First-principles data

When a free-standing (011) film of 8 cation layers cut from polar orthorhombic (Pca21) Hf0.5Zr0.5O2 (polar axis c, Hf and Zr in alternate planes, at -3% biaxial strain, with 1 × (OH⁻ added on the positive face and H⁺ added on the negative face) per 35 Å² cell) is calculated with LDA on r²SCAN+rVV10 geometries (remark: not checked against measurements; it may have no barrier to the lower form; sensitive to the arrangement of H; only metastable), the vacuum-level shift on going from the negatively to the positively polarised face is 0.86 eV.